Q: What does HSE06 on r2SCAN geometries give for an O atom (bonded to 1 In and 2 Ga; 2.77 Å from the defect) at an O vacancy holding two H (charge +2; as one H on metal and a hydroxyl; the missing O was bonded to 1 In, 1 Ga and 2 Zn; nearest metals Ga at 1.9 Å, Zn at 2.1 Å, Zn at 2.5 Å, In at 2.6 Å and Ga at 3.5 Å) in InGaZnO₄ quenched into the amorphous state at 3 K ps⁻¹ (remark: such values missed their lab check; a learned potential made the glass; includes a lasting rearrangement of the glass)?
A: The nuclear quadrupole coupling constant C_Q of ¹⁷O is 5.19 MHz.